Calculated properties

At the DFT (r2SCAN) level, the (10-10) surface of La3AuSiS7 (P63) (ending in S over S and La) shows an azimuthally averaged tensile surface stress of 0.4 N/m. According to r2SCAN with HSE06 band edges, the N_{O} defect in NaLi3SiO4 (I41/a, no. 88) (on the 16f position with (x, y, z) = (0.05, 0.42, 0.7)) has a free-to-bound emission linewidth at 300 K (electron capture in charge state 0) of 0.80 eV.